BaTiO₃ crystallized in a perovskite lattice, (110) film at -2% biaxial strain, space group Amm2, pseudocubic axes a ≤ b, single domain at 0 K and fixed strain
functional: r²SCAN+rVV10 with PBEsol's Born charges and ε∞
remark: this method missed its lab check; the cell is polar, so this may be a frozen ferroelectric's response
smallest eigenvalue of the static dielectric tensor: 34.7
principal static dielectric constant ε_2 (ε_1 ≤ ε_2 ≤ ε_3): 47.6
highest principal value of the static permittivity tensor: 284

rutile TiO₂ codoped with 1 Pb_Ti and 2 F_O per 8 f.u., lowest arrangement found, stress-free, space group Imm2, the ideal rutile cell's axes a ≤ b, single domain at 0 K and fixed strain
functional: DFT-LDA
remark: the same calculation in r2SCAN+rVV10 missed its lab check; undoped rutile TiO2 comes out much too soft
smallest eigenvalue of the static dielectric tensor: 14.6
principal static dielectric constant ε_2 (ε_1 ≤ ε_2 ≤ ε_3): 32.1
highest principal value of the static permittivity tensor: 48.9

Ruddlesden-Popper Sr₃Ti₂O₇ with 2 Sr replaced by Ba per 2 formula units, lowest arrangement found, stress-free, space group I4/mmm, the ideal Ruddlesden-Popper cell's axes a ≤ b, single domain at 0 K and fixed strain
functional: r²SCAN+rVV10 with PBEsol's Born charges and ε∞
remark: this method missed its lab check; functionals disagree over twofold along one direction
smallest eigenvalue of the static dielectric tensor: 31.2
principal static dielectric constant ε_2 (ε_1 ≤ ε_2 ≤ ε_3): 310
highest principal value of the static permittivity tensor: 323

RP Sr₄Ti₃O₁₀, (001) film clamped to the lattice of SrMoO3, space group Aea2, the ideal Ruddlesden-Popper cell's axes a ≤ b, single domain at 0 K and fixed strain
functional: DFT (PBEsol)
remark: the same calculation in r2SCAN+rVV10 missed its lab check; the cell is polar, so this may be a frozen ferroelectric's response
smallest eigenvalue of the static dielectric tensor: 31.8
principal static dielectric constant ε_2 (ε_1 ≤ ε_2 ≤ ε_3): 76.7
highest principal value of the static permittivity tensor: 122